DFT results

Compound	Space group	Functional	Calculated band gap E_g [eV]
LiSO3Cl	C2/m	DFT-r2SCAN	5.33
Sc6Rh2In	Immm	DFT-r2SCAN	0.00
BaRu2O8 (barium ruthenium oxide)	C2/m, no. 12	r²SCAN+U	0.32
Mg2Cd2Te3Se	C2	DD-r²SCANH with spin-orbit coupling	2.64